Simulation summary

formula  space group  functional  remark  theoretical band gap [eV]
TbAsO4  I41/amd  HSE06  4f levels left out  6.08